Computed values

Q: What does PET-OMAD-S+D3(BJ) (machine-learned potential) give for P replacing Se (P_Se) in TeSe in P3_221, No. 154 (+1.6% biaxial strain in the (0001) plane, 1/12 doping) (remark: doubtful: it relaxed to a cell whose proportions differ from the given one's by over 8%)?
A: The energy of substitution is 0.3 eV.

Task: estimate the PBEsol result for Zr replacing Hf (Zr_Hf) in HfMoCN in P3m1, No. 156 (on 1 of 9 sublattice sites).
Answer: energy of substitution 0.0 eV

Q: What does r2SCAN+D3(BJ) give for P replacing S (P_S) (site 1 of 4) in Mo3S4SeTe in Cm, No. 8 (on 1 of 20 sublattice sites)?
A: The energy of substitution is 1.7 eV.

Q: What does PBE give for Cr replacing Mn (Cr_Mn) in Ba2MnO3 in C2/c, No. 15 (on 1 of 4 sublattice sites) (remark: not the ground state)?
A: The energy of substitution is 0.4 eV.

Task: estimate the MACE-MPA-0+D3(BJ) (machine-learned potential) result for Sb replacing Se (Sb_Se) in ordered WS1.5Se0.5 in P-3m1, No. 164 (on 1 of 6 sublattice sites).
Answer: energy of substitution 1.6 eV

Task: estimate the MACE-MPA-0 (machine-learned potential) result for Pt replacing Co (Pt_Co) (site 2 of 2) in Co3NiSi8 in Pmmm, No. 47 (on 1 of 6 sublattice sites).
Answer: energy of substitution 0.4 eV

Q: What does PBE give for O replacing N (O_N) in TiN (on 1 of 16 sublattice sites) (remark: doubtful)?
A: The energy of substitution is -1.7 eV.

Q: What does vdW-DF give for Be substituting for Ga (next to 3 As and 1 P) in Ga3PAs2 in P3m1 (1 in 12) (remark: doubtful: it includes the strain energy of another functional's geometry)?
A: The energy of substitution is 0.6 eV.